Simulation summary

When an ordered monolayer of the carboxylic acid C9H18O2 (R-COOH → RCOO* + ½ H2, R = octyl) on bare Ni(111) (4.81 molecules per nm², 1 per cell) is calculated with r2SCAN+rVV10 on rev-vdW-DF2 geometries (remark: not checked against measurements; uncertain by about 0.2 μB), the coating-induced spin moment change of the ferromagnetic slab is 0.0 μB per molecule.

We ran HSE on the Rh_Zr defect in baddeleyite (ZrO2) (charge +1, spin 1, about C1 symmetry, nucleus: Rh with 6 O at 1.82 to 2.14 Å, part of the defect and with the most spin) (remark: transition-metal guests' couplings missed their lab check; the orbital term is left out, and may be large) and found that its smallest-magnitude principal value of the ¹⁰³Rh hyperfine tensor is 16.8 MHz, its rhodium-103 principal hyperfine constant of middle magnitude is 46.9 MHz, its largest-magnitude eigenvalue of the ¹⁰³Rh hyperfine tensor A is 51.0 MHz and its A_iso,cp(¹⁰³Rh) is 12.4 MHz.

When the band of the bend of SiH bonded to four Mo (the higher in wavenumber of 2 such; one mode per cell) at the reacting site before the step SiH2* → SiH* + H* (earlier: SiH4 dissociates at its bond to H, then the fragment gives H to the face) on bare Mo(110) (1.1 nm² cell) is calculated with r2SCAN+rVV10 (remark: not checked against measurements), the IIR per cell (E ⊥ surface) is 2.5 km/mol.

We ran r2SCAN+rVV10 on the reaction Te-O + HF → Te-F + H-O of one molecule with one Te-O bond in TeO2 (amorphous) (for cleavage of one 1.89 Å bond selected for a low transition-state energy, where the attacked Te has 4 O neighbors and the departing O has 2 Te neighbors, with an Te–O–Te angle of 107°) (remark: barely checked against measurements; a learned potential made the glass; probably about 0.2 eV too low, to judge by coupled cluster on molecules; the highest of 3 saddles) and found that its ΔE‡ (relative to the separated gas molecule and glass) is -0.26 eV and its activation energy Ea from the lowest-energy pre-reaction state at the bond is 0.55 eV.

We ran CCSD(T)//ωB97X-D3(BJ) on Al(CH3)2Cl + SnCl4 → Al(CH3)Cl2 + Sn(CH3)Cl3 (gas-phase ligand exchange) (remark: not checked against measurements) and found that its 298 K reaction enthalpy is -92.3 kJ mol⁻¹.

When the gas-phase dissociative ionization e⁻ + Hf(NHtBu)(OMe)3 → Hf(NHtBu)(OMe)2 + OCH3⁺ (rearranged) + 2 e⁻ is calculated with PBE0-D3(BJ)//ωB97X-D3(BJ) (remark: not checked against measurements), the thermodynamic energy threshold E_thr at 0 K is 12.28 eV.

When the Si_i defect in MgZn7Se8 [F-43m, no. 216] (ordered phase of the alloy) is calculated with r2SCAN with HSE06 band edges (remark: a lower state may be missing; a charge may not be stable; the host's gap may be too narrow), the (0/-) thermodynamic transition level above the valence band edge is 2.41 eV and the (0/-) thermodynamic transition level below the conduction band edge is 0.09 eV.

When the etch step *ZnF + *O + HF(g) + H2O(g) → *ZnF-F + *O-H + H2O(g), where F is shared with Zn and Zn (HF splitting its H-F bond over ZnF and O, with H2O as the proton's relay) on fluorinated ZnO(0001) (wurtzite) with a bridging-F coverage of 5.6 nm⁻² (initial O–Zn bond lengths of 1.94, 2.01, 2.04 and 2.05 Å for one O at the site, 1.08 nm² cell) is calculated with RPBE//r2SCAN+rVV10 (remark: not checked against measurements; a barrierless path may exist; a higher saddle may lie on the way; the barrier may be largely the molecule's release from another site; the polar slab has an unscreened field; the saddle covers only a later part of the step), the Ea (from the adsorbed state) is 1.33 eV, the ΔE‡ measured from the separated reactants is 0.16 eV and the maximum energy increase from any state to any later state along the reaction path, counting desorption is 1.33 eV.

When the Ga_Si-S_O associate in alpha-quartz SiO2 (charge +2, spin 1/2, about C1 symmetry, nucleus: S with 1 O at 1.58 Å and 1 Si at 2.35 Å, part of the defect and with the most spin) is calculated with PBEsol on HSE06 geometries (remark: the isotropic part lacks core polarization), the A_iso(³³S) is 22.0 MHz and the b(³³S) [A∥ = a + 2b] is 72.8 MHz.

We ran r²SCAN on W on Ga's site with added H near the interface of amorphous SiO2 on amorphous InGaZnO4 (model 2) (1.8 Å into the amorphous InGaZnO4 from interface 1) (remark: one site in one model; includes a wider rearrangement of the stack; an unsure charge correction; the passivant doesn't stay bonded at the defect; not checked against measurements) and found that its H binding energy relative to interstitial H 5.0 Å into a-InGaZnO4, positive if bound, EF at the VBM of a-InGaZnO4 is -0.17 eV, its binding energy versus interstitial H 5.0 Å into amorphous InGaZnO4, positive if bound, EF at the center of the a-InGaZnO4 band gap is -0.17 eV and its H dissociation energy to interstitial H 5.0 Å into a-InGaZnO4, EF at the CBM of a-InGaZnO4 is -0.17 eV.

When the reaction Ni(CH3C(O)CHC(CH2)O)* → Ni* + CH3C(O)CHC(CH2)O* on Ni/Si-terminated NiSi(010) (axes b < a < c) is calculated with harmonic transition-state theory on RPBE//rev-vdW-DF2, the log10 of the forward rate constant in s⁻¹ at 200 °C is 12.9, the log10 of the forward rate constant in s⁻¹ at 300 °C is 13.1, the log10 of the forward rate constant in s⁻¹ at 400 °C is 13.1 and the lg(k_rev/s⁻¹) at 300 °C, site-normalised, unit coverages is 6.6.

We ran r2SCAN+rVV10 on CaTiO3 (perovskite) with vacancy concentrations of 1/8 V_Ca and 1/8 V_O per formula unit (most favorable arrangement found, cell and ions relaxed, space group P1, referred to pseudo-cubic axes a ≤ b ≤ c) (remark: not checked against measurements; the perovskite cell's tilts and polarity may come from its cation order; functionals give different space groups) and found that its mean octahedron–anion–octahedron bond angle is 154.9 ° and its maximum deviation of the cell angles from 90° is 1.0 °.